When Ba on Mo's site in 2H-MoSe2 in P63/mmc is calculated with DD-RSH-CAM, the minimum Ba–Se interatomic distance in charge state +1 is 2.81 Å, the magnitude of the Ba displacement from its lattice site for defect charge +1 is 0.69 Å, the minimum Ba–Se interatomic distance in charge state 0 is 2.83 Å, the magnitude of the Ba displacement from its lattice site for defect charge 0 is 0.53 Å, the minimum Ba–Se interatomic distance in charge state -1 is 2.85 Å and the magnitude of the Ba displacement from its lattice site for defect charge -1 is 0.33 Å. When barium incorporated on the zinc sublattice (BaZn) in Zn7MgSe8 in F-43m (ordered alloy, Wyckoff position 4b, coordinated by 4 Se at an average distance of 2.47 Å) is calculated with HSE06 (remark: this charge state isn't settled), the minimum Ba–Se interatomic distance in charge state +1 is 2.95 Å, the magnitude of the Ba displacement from its lattice site for defect charge +1 is 0.82 Å, the minimum Ba–Se interatomic distance in charge state 0 is 2.95 Å and the magnitude of the Ba displacement from its lattice site for defect charge 0 is 0.71 Å. We ran DD-RSH-CAM on barium incorporated on the arsenic sublattice (BaAs) in arsenic triselenide in C2/m (4i lattice site, nearest-neighbour shell of 6 Se atoms, mean separation 2.68 Å) and found that its minimum Ba–Se interatomic distance in charge state +1 is 3.09 Å, its magnitude of the Ba displacement from its lattice site for defect charge +1 is 1.34 Å, its minimum Ba–Se interatomic distance in charge state -1 is 3.00 Å and its magnitude of the Ba displacement from its lattice site for defect charge -1 is 0.98 Å.